Simulation summary

LDA on r2SCAN geometries run on CuAu (P4/mmm), (111) CTB (remark: not checked against measurements) finished: fault energy = 8.0 mJ/m²
DFT (r2SCAN) run on Cu (Fm-3m), ISF lying in the (111) plane, under 3% tensile strain along the plane's normal, counting the work against that constant stress (remark: not checked against measurements) finished: fault energy = 40.6 mJ/m²
DFT (r2SCAN) run on Sc (P6_3/mmc), (10-11) CTB (remark: not checked against measurements) finished: fault energy = 88.1 mJ/m²
HSE06 on r2SCAN geometries run on InAs (P6_3mc), prismatic SF lying in the (11-20) plane, with a shift of 1/2[1-101] (remark: not checked against measurements; the cell has little or no gap) finished: fault energy = 331 mJ/m²
PBEsol on r2SCAN geometries run on NiAl (Pm-3m), antiphase boundary on (110), with a shift of 1/2[1-11], after sliding sideways from the ideal structure, under 3% compressive strain along the plane's normal, counting the work against that constant stress (remark: the same calculation in r2SCAN missed its lab check) finished: fault energy = 609 mJ/m²
LDA on r2SCAN geometries run on GaP (F-43m), (111) CTB, a rotation twin (remark: not checked against measurements) finished: fault energy = 17.0 mJ/m²
DFT (r2SCAN) run on intrinsic fault in the (111) stacking of a random fcc Au0.917Ni0.083 alloy, without segregation (remark: this method missed its lab check; a lower, probably false magnetic state was set aside) finished: fault energy = 48.5 mJ/m²
HSE06 on r2SCAN geometries run on Si (Fd-3m), ISF lying in the (111) plane, with 2×10²⁰ free electrons per cm³ (remark: not checked against measurements) finished: fault energy = 55.1 mJ/m²
DFT (r2SCAN) run on AlAs (F-43m), anti-phase boundary on the (110) plane, after sliding sideways from the ideal structure, under 2% compressive biaxial strain in the plane (remark: not checked against measurements) finished: fault energy = 1042 mJ/m²
PBEsol on r2SCAN geometries run on Ta (Im-3m), (112) CTB, after sliding sideways from the ideal structure, under 3% compressive strain along the plane's normal, counting the work against that constant stress (remark: not checked against measurements) finished: fault energy = 300 mJ/m²
DFT (r2SCAN) run on BN (P6_3mc), IDB*-type inversion domain boundary on the (11-20) plane (remark: not checked against measurements) finished: fault energy = 926 mJ/m²
HSE06 on r2SCAN geometries run on (111) intrinsic stacking fault in a zinc-blende Zn0.667Be0.333Se random alloy, without segregation (remark: the same calculation in r2SCAN missed its lab check) finished: fault energy = 17.1 mJ/m²
LDA on r2SCAN geometries run on Zn (P6_3/mmc), (10-11) CTB, after sliding sideways from the ideal structure (remark: not checked against measurements) finished: fault energy = 221 mJ/m²
LDA on r2SCAN geometries run on Rh (Fm-3m), (111) CTB, under 2% compressive biaxial strain in the plane (remark: not checked against measurements) finished: fault energy = 121 mJ/m²
LDA on r2SCAN geometries run on SiC (P6_3mc), SSSF (3,1) on (0001), 4H polytype, Zhdanov numbers counted towards the Si face, with 2×10²⁰ free electrons per cm³ (remark: not checked against measurements) finished: fault energy = -0.1 mJ/m²
PBEsol on r2SCAN geometries run on BeO (P6_3mc), I2 stacking fault on (0001), under 2% compressive biaxial strain in the plane (remark: not checked against measurements) finished: fault energy = 50.4 mJ/m²
DFT (r2SCAN) run on ZnO (P6_3mc), I2 stacking fault on (0001), under 3% compressive strain along the plane's normal, counting the work against that constant stress (remark: not checked against measurements) finished: fault energy = 87.9 mJ/m²
PBEsol on r2SCAN geometries run on InSb (F-43m), antiphase boundary on (110), after sliding sideways from the ideal structure, under 2% tensile biaxial strain in the plane (remark: not checked against measurements) finished: fault energy = 174 mJ/m²
PBEsol on r2SCAN geometries run on intrinsic fault in the (111) stacking of a random fcc Ag0.25Au0.75 alloy, without segregation (remark: the same calculation in r2SCAN missed its lab check) finished: fault energy = 27.2 mJ/m²
DFT (r2SCAN) run on InN (P6_3mc), I2 stacking fault on (0001), under 3% tensile strain along the plane's normal, counting the work against that constant stress (remark: not checked against measurements) finished: fault energy = 61.3 mJ/m²
PBEsol on r2SCAN geometries run on AlN (F-43m), shifted antiphase boundary (APB) on the (110) plane, after sliding sideways from the ideal structure (remark: not checked against measurements) finished: fault energy = 1119 mJ/m²
RPBE on r2SCAN geometries run on Cd (P6_3/mmc), (10-11) CTB, after sliding sideways from the ideal structure (remark: not checked against measurements; the crystal is soft or unstable, so it depends on the cell's height) finished: fault energy = 68.1 mJ/m²
PBEsol on r2SCAN geometries run on Ru (P63/mmc), I3 (T2) stacking fault on (0001) (remark: not checked against measurements) finished: fault energy = 807 mJ/m²
LDA on r2SCAN geometries run on ZnSe (F-43m), anti-phase boundary on the (110) plane, after sliding sideways from the ideal structure, with 10×10²⁰ free holes per cm³ (remark: not checked against measurements) finished: fault energy = 1561 mJ/m²
RPBE on r2SCAN geometries run on Ti (P6_3/mmc), I2 stacking fault on (0001), under 3% compressive strain along the plane's normal, counting the work against that constant stress (remark: not checked against measurements) finished: fault energy = 341 mJ/m²
DFT (r2SCAN) run on intrinsic fault in the (111) stacking of a random fcc Cu0.917Ag0.083 alloy, without segregation (remark: this method missed its lab check) finished: fault energy = 45.4 mJ/m²
PBEsol on r2SCAN geometries run on intrinsic stacking fault on (111) in a random diamond-cubic Si0.833Sn0.167 alloy, without segregation (remark: the same calculation in r2SCAN missed its lab check) finished: fault energy = 28.4 mJ/m²
LDA on r2SCAN geometries run on Al (Fm-3m), twin lamella three spacings thick on (111), both faces together (remark: not checked against measurements) finished: fault energy = 117 mJ/m²
DFT (r2SCAN) run on GaAs (F-43m), coherent twin boundary on (111), a rotation twin, under 2% tensile biaxial strain in the plane (remark: not checked against measurements) finished: fault energy = 32.6 mJ/m²
PBEsol on r2SCAN geometries run on intrinsic fault in the (111) stacking of a random fcc Cu0.917Al0.083 alloy, without segregation (remark: the same calculation in r2SCAN missed its lab check) finished: fault energy = 2.3 mJ/m²
LDA on r2SCAN geometries run on AlSb (F-43m), ISF lying in the (111) plane, under 3% compressive strain along the plane's normal, counting the work against that constant stress (remark: not checked against measurements) finished: fault energy = 35.3 mJ/m²
PBEsol on r2SCAN geometries run on (111) intrinsic stacking fault in a zinc-blende Ga0.25Al0.75P random alloy, without segregation (remark: the same calculation in r2SCAN missed its lab check) finished: fault energy = 17.1 mJ/m²